Computed values

| Crystal | Space group | System | Theory | Lowest zone-center optical phonon frequency (negative if imaginary) [1/cm] |
|---|---|---|---|---|
| RbTlSn2Cl6 | R3 | on the lattice of RbTlPb2Cl6 | PET-OMAD-S (machine-learned potential) | 39.53 |